LiAlCl4 [I-4] / time-dependent LDA / main peak of electron energy loss by TDDFT: 19.8 eV